Simulation summary

optB88-vdW//rev-vdW-DF2 gives the splitting of an adsorbed C2H2 molecule into 2 CH adspecies on Ru(0001) (remark: the same calculation in rev-vdW-DF2 missed its lab check) a barrier height from the adsorbed reactant to the transition state of 0.78 eV and a transition-state energy relative to the gas-phase reactant of -2.23 eV.